First-principles data

At the r2SCAN+rVV10 level, the ligand transfer F* + Hacac → acac* + HF, which hands acac to a top Ga atom (originally bonded to 3 F and 2 O) on fluorinated β-Ga2O3(010) with 11.6 F/nm² (1.37 nm² surface cell) (remark: the saddle may be that of another motion; the surface is metastable, as it has a lower form) shows a Bader charge of the reacting Ga atom at the transition state of 2.12 e, a Bader charge of the reacting F atom at the transition state of -0.74 e, a Bader charge of the reacting H atom at the transition state of 0.76 e and a Bader charge of the reacting O atom at the transition state of -1.25 e.

According to r2SCAN+rVV10, the reaction H2(g) + CH3* → H* + CH4(g) (exchange with a surface group; the molecule's H atom bonds to the surface group's C atom, and the rest of the molecule stays on the surface) at a surface Ga atom on otherwise unpassivated GaN(11-20) surface (H on an adjacent N, 1.14 nm² surface cell) has a Bader charge of the reacting Ga atom at the transition state of 1.63 e and a Bader charge of the reacting C atom at the transition state of -0.48 e.